Calculated properties

r2SCAN+D3(BJ) run on tetragonal LaRhSb₂ (space group P4/nmm), (100) surface, t_film = 13.1 Å finished: calculated energy gap = 0.00 eV
LDA run on full-Heusler ZrNi₂Sn, (110) surface, t_film = 4.4 Å finished: electron work function = 4.05 eV